DFT results

[vdW-DF2] CO2/NiAl(110), clean surface, coverage 1.08 per nm², intact (remark: at best metastable, as a reacted form is lower in r2SCAN+rVV10): shortest bond from adsorbate C to surface Ni = 1.93 Å
[hybrid DFT (HSE06)] interstitial H near the SiO2/Si0.75Ge0.25(001) interface, with the Si0.75Ge0.25 strained to Si, 0.4 Å into the amorphous SiO2 from interface 1, bonded to 1 Si at charge +1, bonded to 1 Si at charge -1 (remark: one site in one model): integrated spin density in charge state -1 = 0.00 Bohr magnetons, d_min of the H atom (bond to Si, q = -1) = 1.483 Å, intrinsic atomic orbital charge, H atom, q = -1 = -0.16 e